Calculated properties

[GGA-PBEsol] α-cristobalite SiO2(101) with 4.9 single silanols per nm², band of the O-H stretch of weakly hydrogen-bonded OH bonded to Si (the lower in wavenumber of 2 such; one mode per cell) at the reacting site before the step O-H* + Hf(OEt)4 → O-Hf(OEt)3* + EtOH, 1.6 nm² cell (remark: not checked against measurements): per-cell infrared absorption intensity for light polarized normal to the surface = 15 km/mol